At the AM05 level, TiSiC2 (R3m, No. 160) shows a cell volume per atom of 11.6 A^3/atom.

At the PBEsol level, PtCuAl (P3m1) (remark: without LO-TO splitting) shows a top zone-centre optical mode of 351 cm⁻¹.

According to optB86b-vdW, CrFeGa2 (P4/mmm, No. 123) has a net spin moment of 0.00 μB per atom.

At the PET-MAD-S 1.6 (machine-learned potential) level, Cd6SSe3Te2 (C2/m, No. 12) shows a ΔHf of -0.57 eV/atom.

At the HSE06 level, a sheet of WMoS4 shows an ionization potential (IP) of 6.34 eV.

According to MACE-MPA-0 (machine-learned potential), FeIr2Ni4Ge (P4/mmm, No. 123) has a G_VRH of 88.95 GPa, a Hill Young's modulus EH of 235.2 GPa, a C11 of 353.7 GPa, a C12 of 139.1 GPa, a C13 of 167.5 GPa and a C33 of 330.7 GPa.

At the WC level, MnFeCo3Ni3 (P4mm, No. 99) (+4.5% axial strain in the [001] direction) shows a mean density of states in a window of roughly ±0.2 eV centred on EF of 1.254 states/eV per atom, an electron spin polarization in an energy window around EF of -1.82 % and a largest local magnetic moment (spin contribution) of 2.670 μB.

According to PBEsol, Sr2SnTiO6 (Pmm2, No. 25) (remark: doubtful: it includes the strain energy of another functional's geometry) has a ΔHf of -2.85 eV/atom.

According to vdW-DF2, Fe3Co2Pt (P-3m1) (on the lattice of Fe3Co2Ni) has a net spin moment of 2.02 μB per atom.

According to PBE, Ti3NiSi4 (Pm, No. 6) has a mean density of states in a window of roughly ±0.2 eV centred on EF of 0.559 states/eV per atom.

At the HSE06 level, a sheet of ScInSe2Te (remark: doubtful) shows an ionization potential (IP) of 5.33 eV.

According to PET-OMat-S (machine-learned potential), HfNb3N4 (C2/m, No. 12) has a cell volume per atom of 11.1 A^3/atom.

At the PBEsol level, CoAg2Cu (P2/m, No. 10) shows a cell parameter a of 4.680 Å, a b-axis lattice constant of 2.663 Å, a c-axis length of 4.768 Å, a density of 10.06 g/cm³, a mean distance to the closest neighbouring atom of 2.663 Å and an angle between the a and c axes of the conventional cell of 110.1 deg.

According to PBEsol, W3MoO12 (Pmm2) (+3% uniaxial strain along [001]) has a cell volume per atom of 14.2 A^3/atom.

At the LDA level, MoCo2Al (Fm-3m, No. 225) (+3% axial strain in the [001] direction) shows a mean density of states in a window of roughly ±0.2 eV centred on EF of 1.106 states/eV per atom, an avg. Fermi velocity vF of 2.125 10⁵ m/s, an electron spin polarization in an energy window around EF of -29.97 %, a largest local magnetic moment (spin contribution) of 0.710 μB, a strain energy of -2.099 meV per atom and a uniaxial tensile stress (negative in compression) of -1.725 GPa.

According to PBE, Sm4Co4Si5As2 (I4/mmm, No. 139) has a ΔHf of -0.59 eV/atom.

According to PBEsol, Na6ZnGa2 (R-3m, No. 166) (remark: doubtful) has a cell volume per atom of 26.1 A^3/atom.

According to PBE, NbMn2Al (Fm-3m, No. 225) (spin-unpolarized) has a cell volume per atom of 13.3 A^3/atom.

According to rev-vdW-DF2, TiSSe (P3m1, No. 156) (lattice fixed to that of HfSSe) has an incompressibility of 15 GPa.

At the PBE level, Nb2TaRu3 (P4/mmm, No. 123) shows a mean density of states in a window of roughly ±0.2 eV centred on EF of 1.028 states/eV per atom, a Drude plasma energy ħω_p averaged over directions of 5.226 eV, an ab-plane unscreened plasma frequency of 5.414 eV, a Drude ħω_p (c-axis component) of 4.828 eV, a direction-averaged resistivity scaling figure of merit (ρ0λ) of 7.859 10⁻¹⁶ Ω m² and a resistivity–mean free path product in the basal plane of 7.667 10⁻¹⁶ Ω m².

According to PBEsol, Sc2InGaO6 (P-3m1, No. 164) (+2% biaxial strain parallel to (0001)) has a static dielectric constant κ of 41.0.

At the MACE-MPA-0 (machine-learned potential) level, Hf4AuAgAl6 (C2/m, No. 12) (+2% biaxial strain in (001), no Poisson relaxation) shows a strain energy of 14.11 meV per atom and a direction-averaged in-plane stress σip (positive for tension) of 6.022 GPa.

At the PBE level, TiVSi2 (Pmm2, No. 25) (-1.2% biaxial strain parallel to (010)) shows a calculated band-gap energy of 0.00 eV.

According to PET-MAD-S 1.6 (machine-learned potential), ZrLiPb2 (P4/nmm, No. 129) has an incompressibility of 58 GPa.